DFT results

According to rev-vdW-DF2, a sheet of GeBiSbTe4 [Cm] (1 layer) has a calculated band gap of 0.37 eV. Experimentally, bulk GeBiSbTe4 (trigonal, R-3m) has a band gap of 0.2 eV. According to LDA, 2H-CSi [P63mc, No. 186] has a calculated band gap of 2.19 eV. Experimentally, it has a band gap of 3.3 eV (2H, indirect). According to PBEsol, the (010) surface of GaAl [Cm] (7.4 Å film) has a calculated band gap of 0.00 eV. At the HSE06@PBE level, a (11-20)-oriented surface of BeSe2Zn [P3m1, No. 156] (5.8 Å film) shows a calculated band gap of 3.40 eV. At the HSE06 level, the (11-20) surface of ScInN2 [P3m1] (7.1 Å film) shows a calculated band gap of 2.34 eV. According to PBE0@PBE, CdGa2GeO8Zn2 [Cm, No. 8] has a calculated band gap of 2.98 eV. At the r2SCAN level, a free-standing 2D crystal of Al2Ga4S3Se3 shows a calculated band gap of 2.56 eV. At the HSE06@PBE level, a free-standing 2D crystal of GaInSe2 [Cm, No. 8] (3 layers) shows a calculated band gap of 1.75 eV. According to r2SCAN+D4, a (10-10)-oriented surface of 3R-CuLaO2 (7.8 Å film) has a calculated band gap of 0.00 eV. At the WC level, a (11-20)-oriented surface of AlAsPTl [P3m1, No. 156] (6.2 Å film) shows a calculated band gap of 0.49 eV. At the HSE03 level, a (0 1 0)-oriented surface of N3Sc2Y [Immm, No. 71] (9.3 Å film) shows a calculated band gap of 0.89 eV. According to TPSS, O6SnSr2Ti [P4/mmm, No. 123] has a calculated band gap of 3.03 eV. According to LAK, ScAlN2 [I41/amd] has a calculated band gap of 1.63 eV. According to GLLB-SC, GeSi [P3m1, No. 156] has a calculated band gap of 0.80 eV. Measurements on Si0.5Ge0.5 (alloy, amorphous) find an optical gap of 1.43 eV (film, hydrogenated a-Si,Ge:H, about 50 at.% Ge, magnetron sputtered, Tauc plot). According to PBE0@PBE, BrCl2Cs2I3Mg2 [Pm, No. 6] has a calculated band gap of 5.56 eV. According to PBE, LiScTe4 [P21/c] has a calculated band gap of 0.00 eV. According to HSEsol, Mg2Zn3S5 [R3m] has a calculated band gap of 3.48 eV. According to r2SCAN, InP4Y3 [Pm-3m, No. 221] has a calculated band gap of 0.00 eV. According to PBEsol, CNTa4 [P21/m, No. 11] has a calculated band gap of 0.00 eV. According to PBEsol, C4HfZr3 [Pm-3m, No. 221] has a calculated band gap of 0.00 eV. At the PBEsol level, a (1 1 0)-oriented surface of HfO4Ti [I41md, No. 109] (7.1 Å film) shows a calculated band gap of 2.55 eV. Measurements on HfO4Ti (orthorhombic, Pbcn) find an optical gap of 3.42 eV (film, annealed, indirect allowed transition, XPS Hf:Ti 0.38:0.62, optical absorption). At the r2SCAN level, Si3Sn [P1, No. 1] shows a calculated band gap of 0.00 eV. At the PBE0@PBE level, the (010) surface of Si2N2O [Cmc21] (11.1 Å film) shows a calculated band gap of 5.25 eV. At the r2SCAN+rVV10 level, Bi2InSbSe3Te3 [Cm, No. 8] shows a calculated band gap of 0.31 eV.